First-principles data

Task: estimate the HSE06+D3 result for CdGaSbTe (R3m, no. 160).
Answer: E_form -0.3 eV per atom

Q: What does r²SCAN+rVV10 give for Mg2HgTe3 (Cc)?
A: The E_form is -0.7 eV per atom.

Q: What does r²SCAN+rVV10 give for HfZr2N (Cmc21, no. 36)?
A: The E_form is -1.1 eV per atom.

Task: estimate the r²SCAN+rVV10 result for InV3O9 (C2/c).
Answer: E_form -2.4 eV per atom

Task: estimate the r2SCAN result for Y3Ni3Si (C2/m, no. 12).
Answer: E_form -0.5 eV per atom

Q: What does r²SCAN+U give for SrCu4F12 (Immm, no. 71)?
A: The E_form is -2.1 eV per atom.

Q: What does r²SCAN+rVV10 give for TiB (Pnma)?
A: The E_form is -0.9 eV per atom.
When it is measured, the formation enthalpy is -160 kJ/mol (298 K).

Q: What does HSE06 give for beta-HfMo2O8 (C2/c)?
A: The E_form is -2.4 eV per atom.

Task: estimate the r2SCAN result for Sc8CoCu2 (C2/m).
Answer: E_form -0.2 eV per atom

Task: estimate the r2SCAN result for MnPd5Si (P4/mmm, no. 123).
Answer: E_form -0.5 eV per atom

Q: What does r2SCAN give for Fe9Co7 (Pm-3m, no. 221)?
A: The E_form is -0.2 eV per atom.

Q: What does r2SCAN give for TiNiSb (F-43m)?
A: The E_form is -0.6 eV per atom.

Task: estimate the HSE06+D3 result for silicon monoselenide (Pnma, no. 62).
Answer: E_form -0.1 eV per atom

Q: What does HSEsol give for hafnium tungstate (C2/c, no. 15)?
A: The E_form is -2.6 eV per atom.

Q: What does r2SCAN give for SrPd3P2 (C2/m, no. 12)?
A: The E_form is -0.8 eV per atom.

Task: estimate the r2SCAN result for koutekite (Cu5As2).
Answer: E_form 0.0 eV per atom

Task: estimate the r2SCAN result for Ce3Si4 (Immm).
Answer: E_form -0.7 eV per atom

Q: What does r²SCAN+rVV10 give for TlErTe2 (R-3m, no. 166)?
A: The E_form is -1.2 eV per atom.

Task: estimate the r²SCAN+rVV10 result for V3N2 (R-3c, no. 167).
Answer: E_form -1.2 eV per atom

Q: What does r2SCAN give for tetragonal lanthanum iron arsenide oxide?
A: The E_form is -2.0 eV per atom.

Task: estimate the r2SCAN result for LaNi2P2 (I4/mmm, no. 139).
Answer: E_form -1.1 eV per atom

Task: estimate the r²SCAN+U result for SrFeTeO6 (C2, no. 5).
Answer: E_form -1.8 eV per atom

Q: What does r2SCAN give for Mn2CoGe (Imm2, no. 44)?
A: The E_form is -0.1 eV per atom.

Task: estimate the r²SCAN+rVV10 result for Y5SiTe4 (C2/m, no. 12).
Answer: E_form -1.5 eV per atom